Simulation summary

With GW (G₀W₀@HSE06), we obtain for Mg2Cd4Se5Te (P3m1) a calculated lowest direct bandgap of 1.614 eV.